Within RPBE, substitutional Mn at the Ni site of the Σ5 (310)[001] symmetric tilt grain boundary in CsCl-type NiAl (one impurity atom per 0.78 nm²) (remark: not checked against measurements) is found to have a segregation energy at the most stable site, relative to a substitutional site in bulk NiAl (negative = favorable segregation) of -0.50 eV.